crystal	space group	case	theory	remark	result
(10-11)-oriented Li2NbF6 surface	P-31m	thickness t = 12.5 Å	r2SCAN	-	mean distance to the nearest neighbour 1.928 Å; distance between the film's outermost nuclei 13.02 Å; shortest distance between two atoms 1.833 Å
WMo2Cr	F-43m	(110) surface, 8.7 Å film	r2SCAN	doubtful	mean distance to the nearest neighbour 2.620 Å; distance between the film's outermost nuclei 6.554 Å; shortest distance between two atoms 2.591 Å
(10-10)-oriented Ag3AuSe2 surface	R32	thickness t = 4.2 Å	PBEsol	-	mean distance to the nearest neighbour 2.548 Å; distance between the film's outermost nuclei 2.917 Å; shortest distance between two atoms 2.405 Å
(10-10)-oriented IrRhPd surface	P-3m1	thickness t = 4.7 Å	r2SCAN	-	mean distance to the nearest neighbour 2.557 Å; distance between the film's outermost nuclei 3.996 Å; shortest distance between two atoms 2.452 Å
(101)-oriented Sc5Pd4Au surface	P4/mmm	thickness t = 12.8 Å	r2SCAN	-	mean distance to the nearest neighbour 2.762 Å; distance between the film's outermost nuclei 12.05 Å; shortest distance between two atoms 2.691 Å
(001)-oriented Ra2ZrO4 surface	I4/mmm	thickness t = 13.8 Å	HSE06	-	mean distance to the nearest neighbour 2.309 Å; distance between the film's outermost nuclei 11.09 Å; shortest distance between two atoms 2.055 Å
PtAl4Ge	-	(101)-oriented film, ca. 14 Å thick, in the ordered crystal's own setting, outermost Al sites occupied by Ga	PBEsol	-	mean distance to the nearest neighbour 2.525 Å; height between the outermost atoms 11.97 Å; distance from a replaced site to the nearest atom of the rest of the film 2.467 Å
NdIrSi3	I4mm	(100) surface, 4.2 Å film	PBEsol	-	mean distance to the nearest neighbour 2.508 Å; distance between the film's outermost nuclei 2.395 Å; shortest distance between two atoms 2.371 Å
(001)-oriented AgNiO2 surface	C2/c	thickness t = 5.0 Å	r2SCAN	-	mean distance to the nearest neighbour 1.926 Å; distance between the film's outermost nuclei 3.058 Å; shortest distance between two atoms 1.852 Å
(100)-oriented LaCoBN surface	P4/nmm	thickness t = 5.5 Å	r2SCAN	-	mean distance to the nearest neighbour 1.856 Å; distance between the film's outermost nuclei 3.685 Å; shortest distance between two atoms 1.385 Å
(010)-oriented Au2GeBi2 surface	P-1	thickness t = 6.0 Å	PBEsol	-	mean distance to the nearest neighbour 2.721 Å; distance between the film's outermost nuclei 4.259 Å; shortest distance between two atoms 2.559 Å
CoFe	-	(110) film, about 8 Å thick, with Mn for the outermost Fe	PBEsol	-	mean distance to the nearest neighbour 2.377 Å; height between the outermost atoms 6.077 Å; distance from a replaced site to the nearest atom of the rest of the film 2.429 Å
(110)-oriented BeCdO2 surface	I-42d	thickness t = 8.2 Å	HSE06	-	mean distance to the nearest neighbour 1.733 Å; distance between the film's outermost nuclei 7.029 Å; shortest distance between two atoms 1.530 Å
(001)-oriented Ta8Pt surface	Fmmm	thickness t = 13.6 Å	r2SCAN	-	mean distance to the nearest neighbour 2.768 Å; distance between the film's outermost nuclei 11.36 Å; shortest distance between two atoms 2.748 Å
ZrIrP	Pnma	(100) surface, 13.0 Å film	r2SCAN	-	mean distance to the nearest neighbour 2.473 Å; distance between the film's outermost nuclei 12.59 Å; shortest distance between two atoms 2.289 Å
(101)-oriented Ir2AuSi2 surface	I4/mmm	thickness t = 3.5 Å	r2SCAN	-	mean distance to the nearest neighbour 2.335 Å; distance between the film's outermost nuclei 1.888 Å; shortest distance between two atoms 2.251 Å
(100)-oriented Hf2Ta3Si4 surface	P2_1/c	thickness t = 12.8 Å	r2SCAN	-	mean distance to the nearest neighbour 2.548 Å; distance between the film's outermost nuclei 11.84 Å; shortest distance between two atoms 2.379 Å
(100)-oriented Ag8In3 surface	C2/m	thickness t = 9.0 Å	r2SCAN	-	mean distance to the nearest neighbour 2.865 Å; distance between the film's outermost nuclei 8.162 Å; shortest distance between two atoms 2.793 Å
YSc2Al6	P6/mmm	(10-10) surface, 13.4 Å film	r2SCAN	-	mean distance to the nearest neighbour 2.748 Å; distance between the film's outermost nuclei 11.56 Å; shortest distance between two atoms 2.556 Å
(110)-oriented MgSc2Co surface	P4/mmm	thickness t = 8.8 Å	PBEsol	-	mean distance to the nearest neighbour 2.661 Å; distance between the film's outermost nuclei 6.674 Å; shortest distance between two atoms 2.430 Å
(001)-oriented BaAg2GeS4 surface	I222	thickness t = 15.9 Å	HSE06	-	mean distance to the nearest neighbour 2.425 Å; distance between the film's outermost nuclei 14.86 Å; shortest distance between two atoms 2.214 Å
(101)-oriented Ti4CoBi2 surface	I4/mcm	thickness t = 4.4 Å	PBEsol	-	mean distance to the nearest neighbour 2.443 Å; distance between the film's outermost nuclei 3.872 Å; shortest distance between two atoms 2.208 Å
(11-20)-oriented BaSrPdGa surface	R3m	thickness t = 8.9 Å	r2SCAN	-	mean distance to the nearest neighbour 2.820 Å; distance between the film's outermost nuclei 7.130 Å; shortest distance between two atoms 2.468 Å
(010)-oriented Ag2HgSiSe3Te surface	Cm	thickness t = 8.3 Å	HSE06	-	mean distance to the nearest neighbour 2.426 Å; distance between the film's outermost nuclei 8.224 Å; shortest distance between two atoms 2.206 Å